Simulation summary

Formula; Space group; Functional; Electron effective mass [m0]
La3YSe6; Pnnm; r2SCAN+rVV10; 0.49
Ho2Be2GeO7; P-421m; r2SCAN meta-GGA; 0.50
CePaSi2O8; #119; r2SCAN meta-GGA; 12.00
NaPO3; P-1; r2SCAN meta-GGA; 0.54